Relaxed structures from a DFT study of a free-standing (0001) film of 4 cation layers cut from hexagonal (P-3m1) La2O3; indexed on a 3.9 × 3.9 × 6.1 Å cell, 2×2 cell, with 1 H2O taken up on each face per 53 Å² cell

They can include metastable forms, forms that only their symmetry keeps from distorting, and reference structures, such as a clean host or a free molecule. Many lattices were held, and may come from another functional. Learned potentials proposed many of the starting structures, and made any amorphous part.

A film (4 H, 16 La and 26 O atoms), relaxed in r2SCAN+rVV10:
46
Lattice="7.8549 0 0 3.9274 6.8025 0 0 0 27.9" pbc="T T F"
H 9.694 3.445 7.021
H 5.929 1.086 7.273
O 9.099 3.789 7.693
O 5.923 1.089 8.236
O 1.933 1.024 8.704
O 3.984 4.575 8.703
La 7.982 2.295 9.29
La 9.836 5.505 9.289
La 3.859 2.28 9.365
La 5.727 5.736 9.594
O 7.748 4.571 9.816
O 7.697 0.062 10.698
O 2.162 3.26 10.829
O 3.951 0.382 10.904
O 5.55 3.15 10.903
La 5.831 1.142 12.305
La 7.84 4.516 12.289
La 2.011 1.168 12.445
La 3.898 4.438 12.446
O 5.888 5.644 12.841
O 7.872 2.319 12.992
O 9.759 5.587 12.992
O 3.867 2.276 13.214
O 5.907 1.097 14.686
O 1.902 1.054 14.907
O 3.942 4.588 14.908
O 7.815 4.531 15.065
La 7.764 2.204 15.455
La 9.805 5.739 15.456
La 3.944 2.232 15.596
La 5.861 5.659 15.611
O 4.225 0.226 16.998
O 5.823 2.991 16.998
O 7.613 0.113 17.069
O 2.079 3.305 17.203
O 5.955 5.605 18.085
La 7.975 4.437 18.302
La 5.916 1.093 18.535
La 1.794 1.079 18.612
La 3.868 4.669 18.611
O 7.841 2.348 19.196
O 9.719 5.599 19.193
O 3.853 2.284 19.666
O 4.601 6.386 20.207
H 3.847 2.287 20.63
H 4.006 6.729 20.879

A film (4 H, 16 La and 26 O atoms), relaxed in r2SCAN+rVV10:
46
Lattice="7.8549 0 0 3.9274 6.8025 0 0 0 27.8" pbc="T T F"
H 5.863 3.37 6.99
H 1.977 1.166 7.209
O 5.867 2.663 7.64
O 1.968 1.188 8.172
O 7.929 4.6 8.643
O 3.847 4.587 8.709
La 4.027 2.373 9.235
La 7.748 2.385 9.217
La 5.895 5.633 9.338
La 9.801 5.504 9.558
O 5.89 1.028 9.692
O 1.917 3.221 10.619
O 5.929 3.645 10.809
O 7.499 6.645 10.876
O 4.3 6.67 10.898
La 5.893 1.155 12.208
La 1.968 1.087 12.332
La 4.029 4.571 12.395
La 7.776 4.558 12.396
O 9.817 5.644 12.795
O 3.962 2.285 12.906
O 7.824 2.289 12.962
O 5.928 5.635 13.191
O 5.9 1.086 14.608
O 3.923 4.572 14.838
O 1.931 1.112 14.89
O 7.877 4.523 15.01
La 7.772 2.195 15.405
La 9.838 5.749 15.404
La 3.964 2.24 15.468
La 5.87 5.677 15.591
O 4.24 0.231 16.923
O 5.818 3.011 16.904
O 7.625 0.088 16.987
O 2.146 3.342 17.181
O 5.983 5.615 18.108
La 8.006 4.463 18.236
La 5.92 1.11 18.461
La 1.824 1.099 18.565
La 3.88 4.682 18.583
O 7.851 2.362 19.089
O 9.725 5.633 19.151
O 3.88 2.289 19.629
O 4.577 6.452 20.159
H 3.893 2.271 20.593
H 0.04 0.008 20.81

A film (4 H, 16 La and 26 O atoms), relaxed in r2SCAN+rVV10:
46
Lattice="7.8549 0 0 3.9274 6.8025 0 0 0 27.8" pbc="T T F"
H 6.027 3.435 6.986
H 1.895 1.09 7.208
O 6.627 3.774 7.656
O 1.917 1.1 8.171
O 3.862 4.572 8.621
O 5.921 1.037 8.754
La 5.872 5.517 9.249
La 3.958 2.289 9.316
La 7.75 2.309 9.26
La 9.995 5.709 9.547
O 7.96 4.579 9.772
O 0.181 0.014 10.664
O 2.287 3.136 10.816
O 5.66 3.327 10.798
O 3.822 0.375 10.862
La 7.839 4.544 12.247
La 2.01 1.144 12.327
La 5.816 1.194 12.292
La 3.974 4.465 12.398
O 9.815 5.655 12.784
O 7.836 2.331 12.91
O 5.949 5.618 12.982
O 3.934 2.287 13.147
O 5.93 1.096 14.613
O 3.946 4.599 14.848
O 1.922 1.089 14.877
O 7.889 4.539 14.999
La 7.793 2.219 15.392
La 9.844 5.754 15.404
La 3.959 2.248 15.534
La 5.9 5.672 15.525
O 4.267 0.229 16.928
O 5.859 3.005 16.915
O 7.625 0.116 17.005
O 2.124 3.344 17.148
O 5.985 5.623 18.037
La 8.006 4.465 18.238
La 1.822 1.095 18.542
La 5.943 1.112 18.473
La 3.893 4.695 18.553
O 7.87 2.367 19.116
O 9.743 5.625 19.144
O 3.879 2.299 19.598
O 4.622 6.423 20.146
H 3.875 2.295 20.562
H 4.026 6.772 20.814

A film (4 H, 16 La and 26 O atoms), relaxed in r2SCAN+rVV10:
46
Lattice="7.8549 0 0 3.9274 6.8025 0 0 0 27.8" pbc="T T F"
H 9.759 3.497 7
H 5.964 1.088 7.218
O 9.163 3.847 7.667
O 5.949 1.105 8.181
O 1.98 1.052 8.618
O 4.006 4.607 8.792
La 3.901 2.28 9.325
La 8.011 2.323 9.254
La 9.844 5.558 9.275
La 5.787 5.804 9.566
O 7.777 4.604 9.766
O 7.767 0.167 10.667
O 3.981 0.422 10.832
O 2.144 3.21 10.818
O 5.635 3.11 10.887
La 5.87 1.161 12.338
La 3.914 4.446 12.299
La 7.868 4.493 12.276
La 2.017 1.198 12.402
O 5.899 5.681 12.782
O 9.796 5.629 12.879
O 7.899 2.282 13.002
O 3.903 2.257 13.172
O 3.96 4.555 14.627
O 7.817 4.53 14.799
O 5.922 1.182 14.92
O 1.963 1.131 15.016
La 5.844 5.614 15.397
La 7.849 2.318 15.524
La 3.949 2.365 15.5
La 9.847 5.651 15.461
O 2.228 3.702 16.913
O 5.717 3.602 16.983
O 3.882 6.391 16.965
O 7.951 6.65 17.133
O 7.94 2.208 18.034
La 2.075 1.011 18.234
La 5.871 1.257 18.526
La 3.961 4.534 18.474
La 7.705 4.49 18.545
O 3.855 2.207 19.012
O 5.882 5.761 19.179
O 9.767 5.708 19.619
O 6.555 2.967 20.133
H 9.752 5.724 20.582
H 5.958 3.318 20.8

A film (4 H, 16 La and 26 O atoms), relaxed in r2SCAN+rVV10:
46
Lattice="7.8549 0 0 3.9274 6.8025 0 0 0 28" pbc="T T F"
H 5.838 3.425 6.993
H 1.865 1.185 7.141
O 5.245 3.767 7.668
O 1.915 1.155 8.102
O 5.841 1.048 8.805
O 7.899 4.612 8.803
La 3.973 2.302 9.204
La 5.878 5.601 9.204
La 7.767 2.312 9.374
La 9.64 5.765 9.729
O 3.837 4.58 9.77
O 3.562 0.203 10.542
O 7.995 0.406 10.865
O 9.53 3.068 10.865
O 6.12 3.264 11.033
La 1.972 1.123 12.232
La 3.985 4.496 12.251
O 9.755 5.7 12.337
La 6.018 1.218 12.509
La 7.841 4.374 12.51
O 3.944 2.263 13.067
O 5.898 5.648 13.068
O 7.989 2.184 13.34
O 3.79 4.608 14.658
O 5.881 1.143 14.931
O 7.836 4.529 14.932
La 3.939 2.418 15.49
La 5.761 5.575 15.49
O 2.025 1.093 15.661
La 7.794 2.296 15.748
La 9.807 5.669 15.767
O 5.659 3.528 16.967
O 2.248 3.724 17.134
O 3.787 6.384 17.133
O 8.217 6.588 17.458
O 7.94 2.211 18.229
La 2.138 1.027 18.27
La 4.013 4.48 18.626
La 5.9 1.191 18.797
La 7.805 4.489 18.796
O 3.879 2.18 19.197
O 5.938 5.744 19.195
O 9.864 5.637 19.897
O 6.533 3.026 20.332
H 9.915 5.606 20.858
H 5.941 3.368 21.007
